First-principles data

When tetragonal TiMoCu in P4/nmm, no. 129 is calculated with optPBE-vdW, the electronic density of states near the Fermi level (within about 0.2 eV) is 0.553 states/eV per atom.
We ran HSE06 on trigonal Ta2Ti3C2N3 in P3m1, no. 156 (in the unit cell of Ta2Mo3C2N3) and found that its computed bandgap energy is 0.0 eV.
When trigonal Sr2CaO3 in P-3m1, no. 164 is calculated with PBEsol, the Debye characteristic temperature from elastic data is 489.2 K.
We ran HSE06 on cubic BaMg3O4 in Pm-3m, no. 221 and found that its computed bandgap energy is 1.5 eV.
When monoclinic Rb2LaScS4 in P2/m, no. 10 is calculated with PBEsol, the hole conductivity effective mass (directional harmonic mean) is 0.613 m₀, the shear modulus (VRH average) is 26.38 GPa, the Young's modulus (Voigt–Reuss–Hill average) is 66.32 GPa, the ν (Hill average) is 0.257 and the polycrystalline P-wave velocity is 4.634 km/s.
When tetragonal LiYS2 in I41/amd, no. 141 (-1.6% (001) biaxial strain) is calculated with r2SCAN, the cell volume per atom is 20 Å3/atom.
We ran HSE06 on orthorhombic ZnGeO3 (zinc metagermanate) in Pmma, no. 51 (remark: doubtful: it includes the strain energy of another functional's geometry) and found that its ΔEf is -1.6 eV/atom.
We ran HSEsol on orthorhombic Al3TaO7 in C2221, no. 20 and found that its lowest optical phonon frequency at Γ (imaginary shown as negative) is -277.3 cm-1.
When orthorhombic NbGe2 (niobium digermanide) in Fddd, no. 70 is calculated with r2SCAN, the electrical resistivity at 300 K is 44 μΩ·cm. As measured, NbGe2 (P6222) has a resistivity of 118 μΩ cm (polycrystal, hot-pressed).
We ran SCAN+rVV10 on orthorhombic Cs2Te (cesium telluride) in Pnma, no. 62 and found that its cell volume per atom is 51 Å3/atom.
We ran MGGAC on calcite (calcium carbonate) and found that its computed bandgap energy is 6.2 eV.
We ran r2SCAN+rVV10 on tetragonal Y2NiAuC in P4/mmm, no. 123 (in the unit cell of Y2NiCuC) and found that its magnetization M is 0.0 μB per atom.